* amorphous InGaZnO4 of low density (4.75 g/cm³), O atom (bonded to 1 In and 2 Ga; 3.86 Å from the defect) at an O vacancy holding two H (charge +2; as one H on metal and a hydroxyl; the missing O was bonded to 2 In, 1 Ga and 1 Zn; nearest metals Ga at 1.9 Å, In at 2.2 Å, In at 2.6 Å, Zn at 2.6 Å and Zn at 3.5 Å): LAK on r2SCAN geometries (remark: such values missed their lab check; a learned potential made the glass) ¹⁷O quadrupole coupling C_Q (eQV_zz/h) 2.77 MHz